Calculated properties

CrSbO₄ (space group Cmmm, No. 65) by r²SCAN+U => O 2p orbital occupancy per atom 5.0, centre of gravity of the occupied O 2p states with respect to the top of the valence band -3.87 eV
Fe₂LiCs₅F₁₂ (space group R3̄m, No. 166) by r²SCAN+U => Cs 5p orbital occupancy per atom 6.0, centre of gravity of the occupied Cs 5p states with respect to the top of the valence band -5.29 eV, Fe 3d orbital occupancy per atom 5.5, centre of gravity of the occupied Fe 3d states with respect to the top of the valence band -4.86 eV, F 2p orbital occupancy per atom 5.8, centre of gravity of the occupied F 2p states with respect to the top of the valence band -1.81 eV